Calculated properties

Formula	Symmetry	Method	Remark	Highest Γ-point phonon frequency [cm-1]
Zn2CdO3	#36	r2SCAN	without LO-TO splitting	538
SrH4O2Br2	#12	MACE-MPA-0 (machine-learned potential)	doubtful: it relaxed to a cell whose proportions differ from the given one's by over 8%; without LO-TO splitting	3465
Li2CdIn	#216	LDA	without LO-TO splitting	331
CsRb2Au3Sb2	#166	PBEsol	without LO-TO splitting	189